| formula | space group | system | theory | remark | maximum zone-center phonon frequency (no LO-TO splitting) [cm^-1] |
|---|---|---|---|---|---|
| LiCu3TiTe4 | P-43m | - | PET-MAD-S 1.6 (machine-learned potential) | without LO-TO splitting | 311 |
| Sc2TiGaO | P4/mmm | - | HSE06 | without LO-TO splitting | 607 |
| CdZn3SeTe3 | R3m | at 4 GPa | PBEsol | without LO-TO splitting | 239 |
| CaCu4As2 | R-3m | - | HSE06 | without LO-TO splitting | 205 |